compound & space group & method & single-crystal elastic constant C33 [GPa] & single-crystal elastic constant C44 [GPa] & Poisson's ratio from the Hill-averaged bulk and shear moduli & polycrystalline longitudinal elastic wave velocity v$_l$ [km/s] & transverse sound velocity v$_t$ of the polycrystalline aggregate [km/s] & Debye temperature from elastic constants [K] & measured \\
\hline
intermetallic Ti$_3$Mo$_2$ & R$\bar{3}$m, rhombohedral & DFT (PBEsol) & 267.6 & 59.19 & 0.345 & 5.804 & 2.822 & 376.9 & Ti0.6Mo0.4 (alloy, bcc (β), Im-3m): Debye temperature 365 K (calorimetric, low-temperature specific heat) \\
intermetallic Ca$_4$Ag$_3$Bi & R$\bar{3}$m, rhombohedral & HISS & 42.13 & 18.29 & 0.289 & 3.254 & 1.773 & 194.4 & - \\